Calculations on a-Al2O3 covered by largely disordered CdRe, with 4.5 interfacial O atoms per nm² with DFT (r2SCAN) (remark: a learned potential made the glass) yield a Φm of the separated electrode of 4.648 eV.

With r2SCAN with HSE06's opening, we obtain for an a-SiO2/largely crystalline HfO2 stack with a dipole layer of HoO_x, 10.9×10¹⁴ cations cm⁻² (remark: a learned potential made the glass; this method failed its lab check; 4f levels left out) a calculated electronic band gap of the slab model of 4.927 eV.

Calculations on the Rh (111)/Li3PO4 (110) interface with r2SCAN+rVV10 yield a separation between the metal and substrate slabs of 2.21 Å.

Calculations on In0.8125Ga0.1875As0.9375P0.0625/InAs on GaSb(001) with HSE06 + SOC yield an Ec(InAs) - Ec(In0.8125Ga0.1875As0.9375P0.0625) of -0.035 eV, an Ev(In0.8125Ga0.1875As0.9375P0.0625) - Ev(InAs) of 0.056 eV, a calculated bandgap of In0.8125Ga0.1875As0.9375P0.0625 of 0.242 eV and a calculated bandgap of InAs of 0.263 eV.

With r2SCAN+rVV10 with HSE06 band edges, we obtain for ScAlN2 (010) [wurtzite (10-10)] covered by LaTe (100) (remark: this method failed a lab check: a barrier's change between two metals on one substrate) an electron Schottky barrier of 1.47 eV and a hole Schottky barrier of 2.74 eV.

With r2SCAN+rVV10 with HSE06 band edges, we obtain for Cmc21 Si2N2O(110) on P21/c La2SiO5(010) an Ev(Si2N2O) - Ev(La2SiO5) of 0.31 eV and an Ec(Si2N2O) - Ec(La2SiO5) of 0.72 eV.

With dielectric-dependent PBE0, we obtain for a Ge channel with an a-MgO dielectric (remark: a learned potential made the glass; this method failed its lab check) a calculated dielectric film band gap (Eg) of 5.660 eV.

With a dielectric-dependent hybrid + SOC, we obtain for KNbO3/PbZr0.75Ti0.25O3 on YLuO3(001) an Ev(KNbO3) - Ev(PbZr0.75Ti0.25O3) of -0.690 eV, a calculated bandgap of KNbO3 of 2.754 eV and a calculated bandgap of PbZr0.75Ti0.25O3 of 3.172 eV.

Calculations on the InGaSb2 (100) [zincblende (110)]/Bi2Al4O9 (010) interface with r2SCAN+rVV10 yield an interface separation energy of 0.27 J m⁻², a shortest interatomic distance across the interface of 2.25 Å and an interface dipole potential step ΔV of 1.05 eV.

Calculations on KNiF3 (100) covered by LaRh (010) with r2SCAN+rVV10 with HSE06 band edges (remark: this method failed a lab check: a barrier's change between two metals on one substrate) yield an electron Schottky barrier of 1.88 eV and a hole Schottky barrier of 4.36 eV.

Calculations on the Ti9Se2 (010)/CaSe (100) interface with r2SCAN+rVV10 yield a shortest interatomic distance across the interface of 2.76 Å and an interface dipole potential step ΔV of 1.23 eV.

Calculations on LaSi2 on InAlAs2(001) with r2SCAN with HSE06 band edges (remark: this method failed a lab check: a barrier's change between two contacts on one III–V crystal; this method failed a lab check: a barrier's change between two nitrides or other such compounds on Si or Ge) yield an electron Schottky barrier of 0.32 eV and a hole Schottky barrier of 1.04 eV.

Calculations on Fm-3m MgO(100) on Fd-3m Ge(100) with hybrid DFT (HSE06) (remark: this method missed its lab check) yield an Ec(MgO) - Ec(Ge) of 4.73 eV. As measured, the interface of Ge with MgO has a conduction band offset of 3.48 eV (MgO's edge is the higher, from measured valence offset and band gaps 7.83 and 0.67 eV, XPS core-level).

Calculations on the NiSi2 (110)/W2C (010) interface with r2SCAN+rVV10 yield an interface separation energy of 3.70 J m⁻², a shortest interatomic distance across the interface of 2.02 Å and a Φ(NiSi2) − Φ(W2C) of -0.11 eV.

With r2SCAN with HSE06 band edges, we obtain for a film of Rh2Sn on Ge (110) (remark: this method failed its lab check) an electron Schottky barrier of 0.63 eV and a hole Schottky barrier of 0.02 eV.

With r2SCAN+rVV10 with HSE06 band edges, we obtain for CsN3 (110) covered by BaNbO3 (100) (remark: this method failed a lab check: a barrier's change between two metals on one substrate) an electron Schottky barrier of 0.87 eV and a hole Schottky barrier of 4.54 eV.